| compound | method | valence offset (film less substrate) [eV] | conduction offset (film less substrate) [eV] |
|---|---|---|---|
| BaMg₂Bi₂ (101̄1) [P3̄m1]/AgCu₂PS₄ (010) [Pmn2₁] heterojunction | r2SCAN+rVV10 with HSE06 band edges | 1.99 | 0.0661 |